Computed values

[DFT (PBE)] triclinic BiPdSb (#2), (010) slab, slab thickness = 10.9 Å: electron work function = 4.28 eV
[BLYP] orthorhombic CoMnSi (#62), (100) slab, slab thickness = 8.4 Å: electron work function = 3.32 eV
[r2SCAN meta-GGA] hexagonal Al₅Mo (#182), (101̄0) slab, slab thickness = 8.5 Å: electron work function = 4.13 eV
[SCAN] tetragonal MoTiN (#109), (110) slab, slab thickness = 7.4 Å: electron work function = 3.50 eV
[DFT-LDA] bct In, (100) slab, slab thickness = 6.7 Å (remark: doubtful): electron work function = 4.30 eV [experimental value: In (I4/mmm): work function = 4.2 eV (clean surface in vacuum)]
[HSE06 hybrid DFT] hexagonal Cr₂SbTe (#187), (112̄0) slab, slab thickness = 8.0 Å (remark: doubtful: this k-mesh is coarse for a metal): electron work function = 4.87 eV
[PBE+rVV10L] orthorhombic PtSi, (010) slab, slab thickness = 3.6 Å: electron work function = 5.09 eV [experimental value: PtSi (Pnma): work function = 5.4 eV (approximate mid-value of reported values)]
[DFT (PBE)] orthorhombic NiCoSi₂ (#31), (100) slab, slab thickness = 7.9 Å: electron work function = 4.62 eV